First-principles data

compound  symmetry  theory  calculated band gap [eV]  lab value
hexagonal Nb6Sn5  P6_3/mmc, No. 194  r2SCAN meta-GGA  0.00  Nb6Sn5 (rhomb.): band gap 0 eV (a metal, no gap)
In6IrO12  R-3  r2SCAN meta-GGA  0.85  -